Calculated properties

Compound, System, Method, Remark, Result
isolated neutral C–I diatomic system, "ΔE = E_pair − ΣE_atom, lowest electronic state identified", scalar-relativistic r²SCAN, not checked against measurements, pair potential V(r) at r = 0.5 Å 693.6 eV; pair potential V(r) at r = 0.6 Å 399.4 eV; pair potential V(r) at r = 0.7 Å 241.3 eV; pair potential V(r) at r = 0.8 Å 152.9 eV; pair potential V(r) at r = 0.9 Å 99.72 eV; pair potential V(r) at r = 1 Å 65.21 eV
"Si(100)-(2×1), with one H on each dimer atom", "reaction Si-H* + Hf(MeCp)2Me(OMe) → Si-Hf(MeCp)2(OMe)* + CH4 (ligand exchange on a hydrogen-ended surface), 1.18 nm² cell", RPBE//r²SCAN+rVV10, not checked against measurements, "energy of adsorption before reaction, with negative values for bound states 0.48 eV; reaction energy ΔE, separated reactants → separated products 0.03 eV; reaction energy at the most stable site found, from separated reactants to separated products -0.09 eV; reaction energy excluding product desorption (separated reactants to adsorbed products) 1.02 eV"
"initially bare Ag(111), after adsorbing 10.4 I per nm²", "reaction 1/2 I2(g) → I(surface), 0.86 nm² cell", RPBE//r²SCAN+rVV10, "r2SCAN+rVV10 missed its lab check; a rebuilt layer, which a real surface needn't reach", "cumulative average reaction energy up to this coverage, starting from zero -0.60 eV; incremental reaction energy, averaged from 7.0 per nm² up to this coverage -0.50 eV"
reaction H2O* + O* → 2 OH* on Ru/Si-terminated CsCl-type RuSi(110), -, rev-vdW-DF2, this method missed its lab check, Ea relative to separately adsorbed reactants 0.30 eV
isolated neutral S–Sr diatomic system, "vs. Ecm, classical scattering on the repulsive part of V(r), lowest state found", scalar-relativistic LDA, not checked against measurements, momentum-transfer cross section at 100 eV 4.03 Å²; momentum-transfer cross section at 300 eV 2.38 Å²; momentum-transfer cross section at 1000 eV 1.13 Å²; momentum-transfer cross section at 3000 eV 0.540 Å²
hydroxylated (0001) surface of wurtzite ZnO with 5.6 bridging OH groups per nm², "surface Zn atom (bonded to 3 O, and to N of the adsorbate; 1.2 Å below the adsorbate-free surface's top heavy atom) beside the adsorbed product of the step O-H* + Sn(NMe2)4 → O-Sn(NMe2)3* + HNMe2, 0.92 nm⁻² coverage", PBEsol ΔSCF on r²SCAN+rVV10 geometries, "its lab check passed, but had no case like this; the slab has an unscreened polarization field; the slab's own field lowers the top's lines by roughly 0.2 eV against the substrate's; its calibration, in a metal, may not carry over; the product may have lower forms", BE(Zn 2p3/2) relative to E_vac of the surface prior to adsorption (single-line experimental calibration) 1024.20 eV
bare Cu(111), "(cyclopentadienyl)tris(dimethylamido)hafnium adsorbed on a full inhibitor layer of methanesulfonic acid (bound by MeSO3H → CH3SO3* + ½ H2; 5.4 per nm²), less one molecule per cell,, 1.48 nm² cell", rev-vdW-DF2//r²SCAN+rVV10, not checked against measurements; the reference layer relaxed to a lower form, ΔE_ads for the molecularly adsorbed state (negative = stable) -0.72 eV
N_O defect in amorphous InGaZnO4, "O site, bond lengths before defect formation: 1.89 Å to Ga, 1.95 Å to Zn, 2.12 Å to In, εF at CBM, vs. ½N2 and ½O2", HISS, "a learned potential made the glass; not checked against measurements, and a related check on crystals missed; one site in one model", E^f (q = -1) 3.62 eV